First-principles data

PBEsol predicts that ScGaBi2O6 [No. 146] (remark: doubtful: it includes the strain energy of another functional's geometry) has a mixing energy relative to ScBiO3 and GaBiO3 in the R3c structure of -1.038 meV atom⁻¹.